{"formula": "rutile PbO2", "case": "S at the O position, 1 in 16", "xc": "SCAN+rVV10", "remark": "doubtful: it includes the strain energy of another functional's geometry", "substitution energy [eV]": 2.33}
{"formula": "InTe-II", "case": "Ge at the In position, 1 in 16", "xc": "MACE-MPA-0 (machine-learned potential)", "substitution energy [eV]": 0.46}
{"formula": "rocksaline MgMoN2", "case": "Pt at the Mg position, 1 in 8", "xc": "DFT (PBEsol)", "substitution energy [eV]": 6.22}
{"formula": "ordered NaBr0.2I0.8", "sg": "I4/mmm", "case": "Te at the I position (site 2 of 2), 1 in 12", "xc": "BLYP", "remark": "doubtful: it includes the strain energy of another functional's geometry", "substitution energy [eV]": 2.22}
{"formula": "BNbO4", "sg": "F-43m", "case": "P substituting for O, 1 in 16", "xc": "DFT (PBEsol)", "substitution energy [eV]": 6.07}
{"formula": "In3Ga3As2Sb4", "sg": "P3m1", "case": "Cd at the In position (site 1 of 3), 1 in 9", "xc": "DFT-LDA", "remark": "doubtful: it includes the strain energy of another functional's geometry", "substitution energy [eV]": 0.37}
{"formula": "RbSO4F", "sg": "P-1", "case": "N at the O position (site 4 of 4), 1 in 16", "xc": "HSE06 hybrid DFT", "substitution energy [eV]": 2.00}
{"formula": "La7Ni16", "sg": "Fmm2", "case": "Co substituting for Ni (6-fold site), 1 in 32", "xc": "r2SCAN meta-GGA", "substitution energy [eV]": 0.79}
{"formula": "HfPd3Te7Se", "sg": "P3m1", "case": "Pt at the Pd position (site 3 of 3), 1 in 9", "xc": "r²SCAN+rVV10", "substitution energy [eV]": -0.27}
{"formula": "Ca2PtPd3Si4", "sg": "C222", "case": "Ge at the Si position (site 3 of 3), 1 in 12", "xc": "HSE06 hybrid DFT", "substitution energy [eV]": 0.17}
{"formula": "beta-Nb2C", "case": "Sc at the Nb position, 1 in 18", "xc": "DFT-LDA", "remark": "doubtful: it includes the strain energy of another functional's geometry", "substitution energy [eV]": 0.43}
{"formula": "La4PtSeS2", "sg": "P2/m", "case": "P at the S position (site 1 of 2), 1 in 8", "xc": "DFT (PBEsol)", "substitution energy [eV]": 1.29}
{"formula": "Co4NiCu", "sg": "P-6", "case": "Mn at the Cu position, 1 in 6", "xc": "r2SCAN meta-GGA", "remark": "doubtful: it includes the strain energy of another functional's geometry", "substitution energy [eV]": -0.45}
{"formula": "As2S5", "sg": "C2/c", "case": "Se at the S position (site 2 of 3), 1 in 20", "xc": "SevenNet-l3i5+D3(BJ) (machine-learned potential)", "remark": "doubtful: it relaxed to a cell whose proportions differ from the given one's by over 8%", "substitution energy [eV]": 0.27}
{"formula": "Cu3AsS4", "sg": "P-43m", "case": "Cd substituting for Cu, 1 in 12", "xc": "r2SCAN meta-GGA", "substitution energy [eV]": -0.17}
{"formula": "Sc3Te4", "sg": "Cmmm", "case": "La substituting for Sc (site 1 of 2), 1 in 12", "xc": "r2SCAN meta-GGA", "substitution energy [eV]": -0.25}
{"formula": "UIrSi3", "sg": "I4mm", "case": "Pd at the Ir position, 1 in 5", "xc": "DFT (PBEsol)", "substitution energy [eV]": 0.89}
{"formula": "YB4", "sg": "P4/mbm", "case": "Sr at the Y position, 1 in 8", "xc": "DFT (PBEsol)", "substitution energy [eV]": 1.52}
{"formula": "scheelite-type CaMoO4", "sg": "I4_1/a", "case": "vanadium at the Mo position, 1 in 8", "xc": "r2SCAN meta-GGA", "substitution energy [eV]": 1.37}
{"formula": "In5Al2P7", "sg": "P1", "case": "Mg at the In position (site 3 of 5), 1 in 10", "xc": "DFT (PBEsol)", "substitution energy [eV]": 0.26}
{"formula": "super-Cmcm InSb", "case": "Sn at the Sb position (6-fold site), 1 in 12", "xc": "r2SCAN meta-GGA", "remark": "doubtful: this method may have relaxed the cell to another structure than the given one", "substitution energy [eV]": 0.42}
{"formula": "Zn2BiSbO6", "sg": "R-3", "case": "F at the O position, 1 in 18", "xc": "HSE06 hybrid DFT", "substitution energy [eV]": 0.33}
{"formula": "rock-salt GaTe", "sg": "Fm-3m", "case": "Cd substituting for Ga, 1 in 16", "xc": "MACE-MPA-0 (machine-learned potential)", "substitution energy [eV]": -0.01}
{"formula": "Rh7Pt", "sg": "Fm-3m", "case": "Zn at the Pt position, 1 in 4", "xc": "SevenNet-l3i5 (machine-learned potential)", "substitution energy [eV]": -0.57}